{"compound": "one Ta atom on a perfect, vacancy-free 1H-MoS2 ML sheet (freestanding)", "method": "HSE06+rVV10 on r²SCAN+rVV10 geometries", "remark": "the same calculation in r2SCAN+rVV10 missed its lab check", "saddle-point energy for passing through, measured from the free-atom limit [eV]": -1.47}
{"compound": "single Se atom on a freestanding h-BN monolayer with one B vacancy", "method": "RPBE-D3(0) on r²SCAN+rVV10 geometries", "remark": "r2SCAN+rVV10 missed the one such barrier measured; partly strain, at r2SCAN+rVV10's lattice constant", "E(TS) − E(sheet) − E(free atom) for passage through the sheet [eV]": -2.01, "energy relative to an adatom on the pristine sheet (at the transition state for passing through) [eV]": -1.60}
{"compound": "single Fe atom on S-deficient freestanding monolayer 1T-PtS2, one S atom removed from the top surface", "method": "RPBE on r²SCAN+rVV10 geometries", "remark": "the same calculation in r2SCAN+rVV10 missed its lab check", "saddle-point energy for passing through, measured from the free-atom limit [eV]": -1.40, "energy change from an adatom on the pristine sheet to the transition state for crossing the sheet [eV]": 0.26}
{"compound": "one niobium atom on free-standing graphene with a six-atom hole (one ring) whose 6 rim atoms each carry one hydrogen atom", "method": "HSE06+rVV10 on r²SCAN+rVV10 geometries", "remark": "the same calculation in r2SCAN+rVV10 missed its lab check; the highest hop lies on one face, not in the crossing", "saddle-point energy for passing through, measured from the free-atom limit [eV]": -0.71, "energy change from an adatom on the pristine sheet to the transition state for crossing the sheet [eV]": 0.49}
{"compound": "single Br atom on freestanding graphene with a pore formed by removing one C₆ ring and replacing the 6 edge atoms with N", "method": "HSE06-D3(BJ) on r²SCAN+rVV10 geometries", "remark": "r2SCAN+rVV10 missed the one such barrier measured; may not be converged; partly strain, at r2SCAN+rVV10's lattice constant", "E(TS) − E(sheet) − E(free atom) for passage through the sheet [eV]": 0.54, "energy relative to ½ Br2 (at the transition state for passing through) [eV]": 1.69}
{"compound": "one Al atom on free-standing graphene with a six-atom hole (one ring) whose 6 rim atoms each carry one F", "method": "r²SCAN+rVV10", "remark": "this method missed its lab check", "saddle-point energy for passing through, measured from the free-atom limit [eV]": -0.66, "ETS for penetration vs. bulk Al [eV]": 3.08, "energy change from an adatom on the pristine sheet to the transition state for crossing the sheet [eV]": 0.41}
{"compound": "single K atom on Se-deficient freestanding monolayer 1T-HfSe2, one Se atom removed from the top surface", "method": "r²SCAN+rVV10", "remark": "this method missed its lab check; may not be converged", "saddle-point energy for passing through, measured from the free-atom limit [eV]": 2.63, "ETS for penetration vs. bulk K [eV]": 3.56, "energy change from an adatom on the pristine sheet to the transition state for crossing the sheet [eV]": 5.30}
{"compound": "single P atom on a freestanding h-BN monolayer with one B vacancy", "method": "rev-vdW-DF2 on r²SCAN+rVV10 geometries", "remark": "r2SCAN+rVV10 missed the one such barrier measured; partly strain, at r2SCAN+rVV10's lattice constant", "E(TS) − E(sheet) − E(free atom) for passage through the sheet [eV]": -6.48, "energy relative to an adatom on the pristine sheet (at the transition state for passing through) [eV]": -6.32}
{"compound": "one Fe atom on free-standing monolayer 1T-SnS2 with two S vacancies, one in each face and as close as they can be", "method": "HSE06+rVV10 on r²SCAN+rVV10 geometries", "remark": "the same calculation in r2SCAN+rVV10 missed its lab check", "saddle-point energy for passing through, measured from the free-atom limit [eV]": -2.18, "energy change from an adatom on the pristine sheet to the transition state for crossing the sheet [eV]": 0.81}
{"compound": "Ni (single atom) / free-standing pristine 1L 1T-HfSe2", "method": "RPBE on r²SCAN+rVV10 geometries", "remark": "the same calculation in r2SCAN+rVV10 missed its lab check; may not be converged", "saddle-point energy for passing through, measured from the free-atom limit [eV]": -1.81}
{"compound": "one W atom on free-standing single-layer 1H-MoS2 with a lone substitutional Re on one Mo position", "method": "r²SCAN+rVV10", "remark": "this method missed its lab check", "saddle-point energy for passing through, measured from the free-atom limit [eV]": -1.95, "ETS for penetration vs. bulk W [eV]": 6.41, "energy change from an adatom on the pristine sheet to the transition state for crossing the sheet [eV]": -0.02}
{"compound": "one Mo atom on free-standing pristine monolayer 1H-MoS2", "method": "RPBE on r²SCAN+rVV10 geometries", "remark": "the same calculation in r2SCAN+rVV10 missed its lab check; the saddle is unconfirmed", "saddle-point energy for passing through, measured from the free-atom limit [eV]": 1.51}